Simulation summary

Eliashberg theory (on r²SCAN's linear response, with PBEsol's spin-orbit correction) gives In2Te (P-3m1) (spin-orbit: if heavy) a superconducting temperature by isotropic Eliashberg theory in r2SCAN, with any correction for spin-orbit coupling of 1.0 K, a superconducting temperature by anisotropic Eliashberg theory in r2SCAN, with any correction for spin-orbit coupling of 1.0 K, an electron-phonon coupling λ of 0.569, a logarithmic mean energy of the phonons that couple of 7.1 meV, a Sommerfeld coefficient γ in r2SCAN, with any correction for spin-orbit coupling of 3.23 mJ/(mol K²) and a London penetration depth without defects in r2SCAN, with any correction for spin-orbit coupling of 56 nm. TASK predicts that TiGe4O10 (P-1) has a calculated excess of the least direct gap over the band gap in TASK of 0.13 eV. HSE06 gives CaZr(AsO4)2 (I-4m2) a calculated least direct gap of 5.83 eV, a density of 4.58 g/cm³ and an energy above competing phases of 23 meV/atom. anisotropic Eliashberg theory in r²SCAN gives HfNb2C3 (P-3m1) a superconducting temperature by anisotropic Eliashberg theory in r2SCAN of 6.8 K.